Calculated properties

DFT (r²SCAN) run on Sr2CrO3 (space group No. 71), start: r²SCAN finished: r²SCAN bandgap before the G₀W₀ correction = 1.13 eV
r²SCAN run on NaRhAs (space group No. 63) finished: formation enthalpy = -0.48 eV per atom
r²SCAN run on Cr7Se9Cl3 (space group No. 8) finished: volume = 21.6 Å3/atom
r²SCAN+rVV10 run on ClF3 (space group No. 62) finished: crystal lattice energy = 53.7 kJ mol⁻¹, crystal lattice energy with the vdW correction omitted = 30.2 kJ mol⁻¹